First-principles data

With PBE0-D3(BJ), we obtain for gaseous AlH3(OH2) a r_min(Al–H), centre to ligand of 1.590 angstrom, a maximum Al-H distance between the central atom and its ligands of 1.601 angstrom, a r(Al-O) between the central atom and the ligand of 2.033 angstrom, an intrinsic atomic orbital charge on the central Al of 0.60 e and a q(Al) of the central atom from Bader analysis of 2.28 e.